Simulation summary

## TiSi(001)/Si(111) junction with Pt replacing Ti at the interface, 1.95×10¹⁴ atoms/cm²
DFT (r2SCAN) results
remark: another sort of site lies lower; the contact is strongly strained; an idealized interface; this method failed its lab check
dopant energy on the Ti sublattice deep inside TiSi, relative to the primary interface site: 0.48 eV
dopant energy on the Si sublattice deep inside TiSi, relative to the primary interface site: 0.22 eV

## Mg replacing Ge or Si at the interface between Si₀.₇₅Ge₀.₂₅ and the Si(001) substrate, 1.69×10¹⁴ atoms/cm²
DFT (r2SCAN) results
remark: the alloy is an ordered stand-in
substitutional impurity energy in the bulk of the silicon, referenced to the principal interfacial site: 0.25 eV
E(Si site, 6th atomic layer of Si) − E(main interface site): 0.26 eV
E_rel (substitutional, Si atomic layer 3, main interface site = 0): 0.23 eV
energy change on moving the impurity from the main interface site to a substitutional site in the second atomic layer of Si: 0.21 eV
E(Si site, 1st atomic layer of Si) − E(main interface site): 0.25 eV
relative energy when substituting for Si in the first Si₀.₇₅Ge₀.₂₅ atomic layer (main interface site = 0): 0.07 eV

## C in place of Ge at the interface of Al(001) on Ge(001), 1.55×10¹⁴ per cm²
hybrid DFT (HSE06) results
remark: another sort of site lies lower; an idealized interface; the same calculation in r2SCAN failed its lab check
substitutional impurity energy in the bulk of the germanium, referenced to the principal interfacial site: 1.03 eV
E_rel (substitutional, Ge atomic layer 3, main interface site = 0): 0.86 eV
energy of the dopant on an interfacial Ge site with respect to the main interface site: 0.00 eV
interfacial interstitial energy relative to the main interface site: -0.85 eV

## sulfur replacing germanium or silicon at the interface of CoSi₂(001) on Si₀.₅Ge₀.₅(001), 1.62×10¹⁴ atoms/cm²
DFT (r2SCAN) results
remark: another sort of site lies lower; a nearly equal site gives another shift; the contact is strongly strained; a lone dopant may differ; an idealized interface; this method failed its lab check
substitutional impurity energy on the silicon site in the second atomic plane of CoSi₂, referenced to the principal interface site: 0.26 eV
dopant energy on the Co sublattice deep inside CoSi₂, relative to the primary interface site: 0.81 eV
dopant energy on the Si sublattice deep inside CoSi₂, relative to the primary interface site: 1.03 eV

## substitutional Bi on the As site at the AlAs/GaAs(001) interface, 1.56×10¹⁴ atoms/cm²
hybrid DFT (HSE06) results
dopant energy on the As sublattice deep inside GaAs, relative to the primary interface site: 0.00 eV
energy on the As site in the third GaAs atomic layer relative to the main interface site: 0.00 eV
dopant energy on the As sublattice deep inside AlAs, relative to the primary interface site: 0.33 eV

## Ga-on-Ge or Ga-on-Si substitutional defect at the interface of SiO₂ on (001) Si₀.₇₅Ge₀.₂₅, 1.66×10¹⁴ atoms/cm²
DFT (r2SCAN) results
remark: a nearly equal site gives another shift; energies inside the insulator are largely the cost of charging the slab; an idealized interface; this method failed its lab check
relative energy when substituting for Si in the first Si₀.₇₅Ge₀.₂₅ atomic layer (main interface site = 0): 1.03 eV
dopant energy on the Si sublattice deep inside SiO₂, relative to the primary interface site: 4.59 eV
relative energy of an interstitial in the bulk of SiO₂ (main interface site as zero): 1.95 eV

## interfacial H interstitial, TiSi(010) on Si(110), 1.59×10¹⁴ atoms/cm²
hybrid DFT (HSE06) results
remark: the contact is strongly strained; an idealized interface; the same calculation in r2SCAN failed its lab check
E_rel of an interstitial in bulk Si vs. the main interface site: 1.98 eV
interfacial interstitial energy relative to the main interface site: 0.00 eV
relative energy of an interstitial in the bulk of TiSi (main interface site as zero): 0.53 eV

## Al substituting for Si at the interface between Ti₃SiC₂(0001) and 4H-SiC(0001), 3.05×10¹⁴ atoms/cm²
DFT (r2SCAN) results
remark: a lone dopant may differ; an idealized interface; this method failed its lab check on Si and Ge
E(X_Si, interior of 4H-SiC) − E(X, main interface site): 0.93 eV
relative energy of the substitutional impurity on the Si site in the 5th atomic layer of 4H-SiC (main interface site = 0): 0.54 eV
E_rel (X_Si, layer 3 of 4H-SiC) vs. main interface site: 0.00 eV
ΔE for Si-site substitution in atomic layer 1 of 4H-SiC, referenced to the main interface site: 0.22 eV
dopant energy on the Si sublattice deep inside Ti₃SiC₂, relative to the primary interface site: -0.12 eV

## Ag(110)/GaAs(110) interface with C on the As site, 2.2×10¹⁴ atoms/cm²
hybrid DFT (HSE06) results
remark: a lone dopant may differ; an idealized interface; the same calculation in r2SCAN failed its lab check on Si and Ge
dopant energy on the As sublattice deep inside GaAs, relative to the primary interface site: 0.67 eV
substitutional impurity energy on the arsenic site in the second atomic plane of GaAs, referenced to the principal interface site: 0.00 eV

## TiSi(010)/Si(110) junction with La replacing Ti at the interface, 1.59×10¹⁴ atoms/cm²
DFT (r2SCAN) results
remark: the contact is strongly strained; a lone dopant may differ; an idealized interface; this method failed its lab check
substitutional impurity energy in the bulk of the silicon, referenced to the principal interfacial site: 2.94 eV
E(Si site, 1st atomic layer of Si) − E(main interface site): -0.05 eV
energy of the dopant on an interfacial Ti site with respect to the main interface site: 0.80 eV
substitutional impurity energy on the titanium site in the second atomic plane of TiSi, referenced to the principal interface site: 0.00 eV
dopant energy on the Ti sublattice deep inside TiSi, relative to the primary interface site: 3.11 eV

## Sb_Si substitutional defect at the Si(111)-SiO₂ interface, graded-interface model, 1.95×10¹⁴ atoms/cm²
hybrid DFT (HSE06) results
remark: a nearly equal site gives another shift; energies inside the oxide are probably several eV too high; an idealized interface; this method failed its lab check
substitutional impurity energy in the bulk of the silicon, referenced to the principal interfacial site: -0.11 eV
E_rel (substitutional, Si atomic layer 3, main interface site = 0): 0.00 eV
dopant energy on the Si sublattice deep inside SiO₂, relative to the primary interface site: 5.07 eV

## TiC(111) contact to 4H-SiC(0001) with interstitial F at the interface, 3.05×10¹⁴ atoms/cm²
DFT (r2SCAN) results
remark: a lone dopant may differ; an idealized interface; this method failed its lab check on Si and Ge
E(interstitial, bulk 4H-SiC) − E(main interface site): 4.24 eV
interfacial interstitial energy relative to the main interface site: 0.00 eV
relative energy of an interstitial in the bulk of TiC (main interface site as zero): 1.68 eV

## interstitial K at the SiO₂/Si(110) interface, abrupt model, 1.59×10¹⁴ atoms/cm²
DFT (r2SCAN) results
remark: another sort of site lies lower; a nearly equal site gives another shift; energies inside the insulator are largely the cost of charging the slab; a lone dopant may differ; an idealized interface; this method failed its lab check
substitutional impurity energy in the bulk of the silicon, referenced to the principal interfacial site: 5.46 eV
E_rel of an interstitial in bulk Si vs. the main interface site: 5.67 eV
energy of the dopant on an interfacial O site with respect to the main interface site: -0.37 eV
interfacial interstitial energy relative to the main interface site: 0.00 eV
relative energy of an interstitial in the bulk of SiO₂ (main interface site as zero): 1.00 eV

## NiSi₀.₅Ge₀.₅(10-1)//Si₀.₅Ge₀.₅(111) interface, P on Ge/Si site, 1.88×10¹⁴ atoms/cm²
DFT (r2SCAN) results
remark: an idealized interface; this method failed its lab check
dopant energy on the Si sublattice deep inside Si₀.₅Ge₀.₅, relative to the primary interface site: 1.48 eV
dopant energy on the Ge sublattice deep inside Si₀.₅Ge₀.₅, relative to the primary interface site: 1.41 eV
energy at the Ge site in the sixth atomic layer of Si₀.₅Ge₀.₅ relative to the main interface site: 1.37 eV
energy on the Si site in the third Si₀.₅Ge₀.₅ atomic layer relative to the main interface site: 1.22 eV
relative energy when substituting for Ge in the first Si₀.₅Ge₀.₅ atomic layer (main interface site = 0): 0.87 eV
relative energy when substituting for Ge in the first NiSi₀.₅Ge₀.₅ atomic layer (main interface site = 0): 0.00 eV

## Sc substituting for Co at the CoSi₂(001)/Si(001) interface with a half monolayer of Co, 1.69×10¹⁴ atoms/cm²
DFT (r2SCAN) results
remark: another sort of site lies lower; the contact is strongly strained; a lone dopant may differ; an idealized interface; this method failed its lab check
E_rel of an interstitial in bulk Si vs. the main interface site: 2.80 eV
energy of the dopant on an interfacial Co site with respect to the main interface site: 0.00 eV
interfacial interstitial energy relative to the main interface site: -0.72 eV
relative energy when substituting for Co in the first CoSi₂ atomic layer (main interface site = 0): 1.17 eV
dopant energy on the Co sublattice deep inside CoSi₂, relative to the primary interface site: 2.65 eV
relative energy of an interstitial in the bulk of CoSi₂ (main interface site as zero): 0.84 eV

## interfacial Cl interstitial, Er₃Si₅(0001) on Si(111), 1.3×10¹⁴ atoms/cm²
hybrid DFT (HSE06) results
remark: another sort of site lies lower; a lone dopant may differ; an idealized interface; the same calculation in r2SCAN failed its lab check
E_rel of an interstitial in bulk Si vs. the main interface site: 3.19 eV
interfacial interstitial energy relative to the main interface site: 0.00 eV
relative energy of an interstitial in the bulk of Er₃Si₅ (main interface site as zero): 0.89 eV